DFT results

[N12-SX] rhombohedral InCrO₂ (indium chromium oxide) (R3̄m): calculated gap between the highest occupied and lowest unoccupied levels = 0.016 eV, highest spin magnetic moment among all atomic sites = 2.780 μB
[DFT (LDA)] monoclinic GaIn₂PAs₂ (Pm), neutral P_As (site 1 of 4), periodic cell with 24 atoms: calculated gap between the highest occupied and lowest unoccupied levels = 0.017 eV
[DFT (r2SCAN)] tetragonal ordered Cd₀.₂₅Hg₀.₇₅Te (P4̄m2): calculated gap between the highest occupied and lowest unoccupied levels = 0.000 eV
[hybrid DFT (HSE06)] trigonal InAl₅Sb₆ (indium aluminum antimonide) (P3m1), Ge_In, 1 out of 4: calculated gap between the highest occupied and lowest unoccupied levels = 0.000 eV
[r2SCAN+D3(BJ)] O1-nickel dioxide (P3̄m1), Sb_Ni, 1 out of 9: calculated gap between the highest occupied and lowest unoccupied levels = 0.000 eV
[DFT (LDA)] hafnium triselenide (HfSe₃), neutral Vac_Hf in a sheet, periodic cell with 32 atoms: calculated gap between the highest occupied and lowest unoccupied levels = 0.000 eV
[optB86b-vdW] monoclinic ordered Sb₂S₁.₅Se₀.₅Te (Cm), Si_Sb (next to 6 Te), 1 out of 12: calculated gap between the highest occupied and lowest unoccupied levels = 0.000 eV
[BLYP] InGa3N2As2 (R3m), P substituting for N (next to 3 Ga and 1 In), 1 in 8: calculated gap between the highest occupied and lowest unoccupied levels = 0.000 eV
[hybrid DFT (HSE06)] orthorhombic ordered Sn₀.₂Ge₀.₄Si₀.₄ (Imm2), neutral Vac_Sn (site 2 of 2), periodic cell with 30 atoms: calculated gap between the highest occupied and lowest unoccupied levels = 0.000 eV
[optB88-vdW] monoclinic IrAsTe (P2₁/c), neutral As_Te, periodic cell with 24 atoms: calculated gap between the highest occupied and lowest unoccupied levels = 0.000 eV
[AM05] monoclinic In₅GaSb₆ (indium gallium antimonide) (P2), neutral Vac_Sb (next to 4 In), periodic cell with 24 atoms: calculated gap between the highest occupied and lowest unoccupied levels = 0.000 eV
[PBE0] trigonal ordered In₀.₂₅Ga₀.₆₂₅Al₀.₁₂₅P (P3m1), neutral Vac_P (site 6 of 8), periodic cell with 48 atoms (remark: doubtful): calculated gap between the highest occupied and lowest unoccupied levels = 0.000 eV, net magnetic moment of the simulation cell (spin only) = 1 μB
[rVV10] monoclinic Sn₃HfS₆Se₂ (Pm), neutral Vac_Sn (next to 2 S and 4 Se), periodic cell with 24 atoms: calculated gap between the highest occupied and lowest unoccupied levels = 0.000 eV
[hybrid DFT (HSE06)] rhombohedral CrGa₂AlO₆ (chromium gallium aluminum oxide) (R3), neutral Vac_Ga (site 1 of 2), periodic cell with 40 atoms: calculated gap between the highest occupied and lowest unoccupied levels = 2.157 eV, net magnetic moment of the simulation cell (spin only) = 9 μB, highest spin magnetic moment among all atomic sites = 2.874 μB
[DFT (r2SCAN)] cubic Sr₂CoTaO₆ (strontium cobalt tantalum oxide) (Fm3̄m), Rb_Sr, 1 out of 8 (remark: doubtful: the cells may be in different spin or electronic states, so their differences needn't come from the stated change): calculated gap between the highest occupied and lowest unoccupied levels = 0.000 eV
[HSE06+D3(BJ)] TaS4 (C2/c), Sb substituting for S (site 4 of 4), 6.25% Sb: calculated gap between the highest occupied and lowest unoccupied levels = 0.000 eV
[r2SCAN0] rhombohedral Cd₂AlBiO₆ (cadmium aluminum bismuth oxide) (R3), neutral Vac_Cd (site 1 of 2), periodic cell with 40 atoms (remark: doubtful: the k-mesh, or the interpolation on it, may be too coarse): calculated gap between the highest occupied and lowest unoccupied levels = 0.783 eV
[hybrid DFT (HSE06)] AgFeZr2F11 (C2/m): calculated gap between the highest occupied and lowest unoccupied levels = 3.743 eV, highest spin magnetic moment among all atomic sites = 3.610 μB
[optB88-vdW+U] orthorhombic magnesium tetraboride (MgB₄) (Pnma), P_Mg, 1 out of 8: calculated gap between the highest occupied and lowest unoccupied levels = 0.000 eV
[DFT (LDA)] C54 Al₂Ru: calculated gap between the highest occupied and lowest unoccupied levels = 0.070 eV
[hybrid DFT (HSE06)] triclinic NiSe₂V₂O₁₀ (P1̄), neutral Va_O (site 5 of 5), periodic cell with 30 atoms: calculated gap between the highest occupied and lowest unoccupied levels = 2.476 eV, net magnetic moment of the simulation cell (spin only) = 6 μB, highest spin magnetic moment among all atomic sites = 1.747 μB
[BLYP] cubic Mn₂CoAl intermetallic (F4̄3m), W_Co, doped with 25% tungsten (remark: doubtful: the moment doesn't fit the electron count, so bands are partly filled on this k-mesh): calculated gap between the highest occupied and lowest unoccupied levels = 0.000 eV
[TM] Mo2S3Te (Pmc21), neutral Mo-on-Te antisite, 24-atom cell: calculated gap between the highest occupied and lowest unoccupied levels = 0.089 eV
[DFT (LDA)] orthorhombic Ge₅Si₂ (Imma), neutral Vac_Ge (site 1 of 3), periodic cell with 28 atoms: calculated gap between the highest occupied and lowest unoccupied levels = 0.000 eV
[DFT (r2SCAN)] Sn5Ge5Si6 (P3m1): calculated gap between the highest occupied and lowest unoccupied levels = 0.000 eV
[DFT-PBEsol] stannite copper zinc tin sulfide, Ca_Sn, 1 out of 4: calculated gap between the highest occupied and lowest unoccupied levels = 0.000 eV
[hybrid DFT (HSE06)] LiCrS2 (C2/m), neutral Li vacancy, 32-atom cell: calculated gap between the highest occupied and lowest unoccupied levels = 0.000 eV
[MS-PBEl] Cu2HgSnTe4 (I-42m): calculated gap between the highest occupied and lowest unoccupied levels = 0.000 eV
[MS-B86bl] β-Ge3N4 (P63/m), Ni substituting for Ge, 16.7% Ni: calculated gap between the highest occupied and lowest unoccupied levels = 0.000 eV
[HISS] In2Ga4P3Sb3 (P3m1), neutral In vacancy (next to 3 P and 1 Sb), 48-atom cell (remark: doubtful: the moment doesn't fit the electron count, so bands are partly filled on this k-mesh): calculated gap between the highest occupied and lowest unoccupied levels = 0.000 eV, net magnetic moment of the simulation cell (spin only) = 1.5 μB, highest spin magnetic moment among all atomic sites = 0.244 μB
[WC] zinc-blende mercuric selenide (F4̄3m), Co_Hg, doped with 12.5% cobalt: calculated gap between the highest occupied and lowest unoccupied levels = 0.000 eV
[AM05] hexagonal ordered Si₀.₅Ge₀.₅ (P6₃mc), silicon-site vanadium (site 1 of 3), 1 out of 18 (remark: doubtful: the moment doesn't fit the electron count, so bands are partly filled on this k-mesh): calculated gap between the highest occupied and lowest unoccupied levels = 0.000 eV